Calculated properties

amorphous InGaZnO4, Zn atom (bonded to 4 O; to 5 O without the defect; 2.38 Å from the defect) at an O vacancy holding one H (charge -1; as H on metal; the missing O was bonded to 2 In and 1 Zn; nearest metals In at 2.0 Å, In at 2.1 Å, Zn at 2.4 Å, Ga at 2.8 Å and Ga at 2.9 Å) / r²SCAN (remark: not checked against measurements; a learned potential made the glass; metals trap two of the electrons, and in HSE06 such forms are almost never as stable as charge +1; without the cell's charged background, about 0.2 eV higher per unit of positive charge; with the core hole its sign may differ) / ΔEB(Zn 1s, initial state) with respect to the pristine-film Zn average 0.00 eV / Zn 1s binding energy shift in the initial-state approximation, relative to the same atom without the defect 0.50 eV